We ran vdW-DF on ZnGeSi2N4 (space group I-4, no. 82) (remark: doubtful: the gap is so narrow that the bands may be crossed or inverted) and found that its calculated direct gap E_g,dir is 1.380 eV.
When rhombohedral perovskite potassium metaniobate is calculated with GGA-PBE, the calculated direct gap E_g,dir is 3.357 eV.